First-principles data

TiTaCo$_6$ (P4/mmm) was studied in PET-OMat-S (machine-learned potential), where its average volume per atom equals 11.7 A^3/atom.